tetragonal strontium titanium trioxide (I4/mcm); PBEsol+U (remark: doubtful: it includes the strain energy of another functional's geometry); energy relative to the P63/mmc structure -56.46 meV/atom
TiWSn6 (C2/m); PET-OMat-S (machine-learned potential); energy of formation 0.34 eV per atom
stannous selenide (SnSe), sheet, ε_biax = +1.5% in plane; WC; theoretical smallest direct gap 0.838 eV
Sn₂TiSiO₈ (Cmm2); DFT (PBEsol); theoretical smallest direct gap 2.001 eV
Ba₂HfS₄ (I4/mmm); DFT (PBE); theoretical band gap 0.87 eV
Ga₄ScAlN₆ (Cm), -2.4% uniaxial strain parallel to [001]; r2SCAN meta-GGA; mean electron mass 0.23 electron masses
gallium sesquioxide (Ga₂O₃) (R3̄), +2.4% [0001] uniaxial strain, lateral dimensions fixed; DFT (PBEsol); mean distance to the nearest neighbour 1.931 Å; shortest distance from O to its first shell of neighbours 1.911 Å; longest distance from O to its first shell of neighbours 2.143 Å
TaNb₂C₃ (Immm); DFT (PBE); density 9.905 g/cm³; mean distance to the nearest neighbour 2.234 Å; lattice constant a 3.169 Å; lattice constant b 4.481 Å; lattice constant c 9.511 Å; mean distance from the C site to its 6 nearest neighbours 2.241 Å